First-principles data

crystal; case; theory; remark; result
a free-standing (110) film of 2 cation layers cut from tetragonal (P42/nmc) HfO2; indexed on a 3.6 × 3.6 × 5.2 Å cell, with 2 × (O replaced by 2 F) on each face per 26 Å² cell; PBEsol on r²SCAN+rVV10 geometries; "not checked against measurements; the film left that phase as it relaxed, and what it became depends on the search"; "area-normalized excess energy ΔE/2A (average of both faces, relative to the crystal and free HF and H2O at 0 K) -1.424 J/m2; relative energy ΔE with the bulk m-phase (P21/c) and isolated HF and H2O at 0 K as reference states -1020.8 meV per cation; magnitude of the vacuum potential step across the slab 0.00 eV"
unsupported (111) nanosheet comprising 2 cationic layers of orthorhombic Pca21-ZrO2; c as polar axis, both surfaces F-substituted, each with 4 × (2 F for one O) per 46 Å², P+ and P− faces as cut; HSE06 on r²SCAN+rVV10 geometries; "not checked against measurements; the film left that phase as it relaxed, and what it became depends on the search; the phase may yet survive in DFT"; "area-normalized excess energy ΔE/2A (average of both faces, relative to the crystal and free HF and H2O at 0 K) -1.078 J/m2; relative energy ΔE with the bulk m-phase (P21/c) and isolated HF and H2O at 0 K as reference states -706.7 meV per cation; reaction energy relative to the bare film per O replaced by 2 F, consuming HF and releasing H2O (negative if favorable) -1.577 eV; vacuum level step across the film (positive-polarization side minus negative-polarization side) 0.48 eV"